Calculated properties

| formula | space group | system | theory | remark | highest zone-center phonon frequency [cm⁻¹] |
|---|---|---|---|---|---|
| LiCuGa2Se2S2 | C2 | +1.2% biaxial strain in the (010) plane | HSE06 hybrid DFT | without LO-TO splitting | 368 |
| Rb2KNbO4 | I-42m | - | SevenNet-l3i5+D3(BJ) (machine-learned potential) | without LO-TO splitting | 792 |
| Bi3SbSe2Te4 | R3m | - | SevenNet-l3i5+D3(BJ) (machine-learned potential) | without LO-TO splitting | 170 |
| K2Ag2ThS4 | C2/m | -0.8% uniaxial strain along [100] | r2SCAN meta-GGA | without LO-TO splitting | 285 |
| ordered Sc0.5Al0.5N | P4/mmm | external pressure of 6 GPa | r2SCAN meta-GGA | without LO-TO splitting | 678 |
| Ca3SiO | Imma | -1.2% uniaxial strain along [010] | PET-MAD-S 1.6 (machine-learned potential) | without LO-TO splitting | 415 |
| ordered MgHf0.5Zr0.5N2 | P2/m | - | DFT (PBEsol) | without LO-TO splitting | 649 |
| PdAuIn | Imma | - | r2SCAN meta-GGA | without LO-TO splitting | 213 |
| HfVSi2O7 | C2 | external pressure of 3 GPa | r2SCAN meta-GGA | without LO-TO splitting | 1208 |
| MgTiRhTl | F-43m | - | PET-OMAD-S (machine-learned potential) | without LO-TO splitting | 296 |
| L12 trinickel silicide | - | +4.5% shear, axes [110] and [001] | WC | without LO-TO splitting | 383 |
| ordered V2Si0.25Ge0.75 | P422 | - | HSE06 hybrid DFT | without LO-TO splitting | 432 |
| Au3Ag2 | C2/m | at 4 GPa | DFT (PBEsol) | without LO-TO splitting | 170 |
| Ag3TaSSe3 | R3m | - | DFT (PBEsol) | without LO-TO splitting | 378 |
| ZrRhNiCu | Pmmm | - | MACE-MPA-0 (machine-learned potential) | without LO-TO splitting | 236 |
| MoCu2 | P6/mmm | - | EAM (force field) | without LO-TO splitting | 231 |